Simulation summary

- ZrCu2Zn in Fm-3m, r2SCAN structure: r2SCAN + Boltzmann transport with a constant mean free path (remark: this method missed its lab check) ordinary weak-field Hall coefficient at 295 K (negative if electron-like) 3.45 ×10⁻¹⁰ m³/C
- N_O in a-Ga2O3, at an O site originally bonded to Ga at 1.86 Å, Ga at 1.94 Å, Ga at 2.05 Å, Ga at 2.08 Å: r2SCAN meta-GGA (remark: a learned potential made the glass; not checked against measurements, and a related check on crystals missed; one site in one model) reaction energy of filling the O vacancy (negative if favourable) (from ½N2, charge 0 when empty and -1 when filled, Fermi level at the conduction band minimum) -0.47 eV, reaction energy of filling the O vacancy (negative if favourable) (from ½N2, charge +2 when empty and -1 when filled, Fermi level at the conduction band minimum) -1.28 eV
- H/Ru(0001) (1 ML, fcc hollow), surface Ru atom (bonded to 2 H and 9 Ru; level with the adsorbate-free surface's top heavy atom; one of 2 alike) beside reacted hexafluorobutadiene (turned into C4HF6 (with H from the slab, on Ru)), coverage 0.99 per nm²: PBEsol ΔSCF on r2SCAN+rVV10 geometries (remark: its lab check passed, but had no case like this; other products may be lower) core-level Ru 3d5/2 binding energy (from the Fermi level, calibrated to one measured line) 279.72 eV, core-level Ru 3d5/2 binding-energy shift (relative to the substrate's own line) -0.28 eV
- gas-phase silylation Ni(CH2CHCH2)Cp + SiH4 → Ni(CH2CHCH2)(SiH3) + CpH: transition-state theory with Eckart tunneling on r2SCAN-D4//ωB97X-D3(BJ) (remark: not checked against measurements; part of the path wasn't followed, so the barrier may be higher) log10 of the rate constant in cm³ molecule⁻¹ s⁻¹ (100 °C, high-pressure limit) -32.4, log10 of the rate constant in cm³ molecule⁻¹ s⁻¹ (200 °C, high-pressure limit) -27.0, log10 of the rate constant in cm³ molecule⁻¹ s⁻¹ (300 °C, high-pressure limit) -23.4, log10 of the rate constant in cm³ molecule⁻¹ s⁻¹ (400 °C, high-pressure limit) -21.0
- Ni3Si in Pm-3m, N trapped at a vacancy of Ni: r2SCAN meta-GGA (remark: not checked against measurements) log10 of the vacancies per host atom needed to trap half of the N (100 °C) -13.0, log10 of the vacancies per host atom needed to trap half of the N (400 °C) -7.6, log10 of the vacancies per host atom needed to trap half of the N (800 °C) -5.2
- InPdLi2 in F-43m, no. 216: RPBE (remark: not checked against measurements) electron-phonon coupling constant λ 0.401, transport electron-phonon coupling constant λ_tr 0.404, logarithmic average phonon energy ω_log 10.3 meV
- initially bare Al(100), after adsorbing 18.9 Cl per nm², 1.27 nm² cell: rev-vdW-DF2//r2SCAN+rVV10 (remark: a rebuilt layer, which a real surface needn't reach; r2SCAN+rVV10 missed its lab check on level shifts) work function 5.56 eV, change in work function from the unmodified surface 1.12 eV
- CaTiO3 (perovskite), (001) film at -3% biaxial strain, space group Pm, pseudocubic axes a ≤ b: GGA-PBEsol (remark: not checked against measurements) lattice constant a 3.690 Å, lattice constant b 3.690 Å, lattice constant c 3.941 Å, volume per formula unit 53.63 Å³, mean bond angle at the anions that join octahedra 151.9 degrees, largest deviation of a cell angle from 90° 1.0 degrees